Q: What does HSE give for monoclinic Sc2Cl3Br3 (Pm)?
A: The calculated smallest direct gap is 3.755 eV.